Computed values

Crystal & Case & Theory & Remark & Energy of the initial state relative to the neutral dangling bond alone, H2 in the gas and an electron at the conduction edge of GaAs [eV] \\
\hline
near-interfacial As-centered dangling bond (back-bond atoms: 2 Ga) in Al2O3-covered, As-terminated GaAs(001) & 0.7 Å into the GaAs from interface 1, the upper As-terminated (001) face of GaAs against Al2O3, total charge -1, reaction: As-H + H in a bond of the channel → bare As + H2 & hybrid DFT (HSE06) & one path at one site in one model; the bonds that change differ from those named; the H2 is bound to the site; an end point may not be fully relaxed; not checked against measurements & -1.53 \\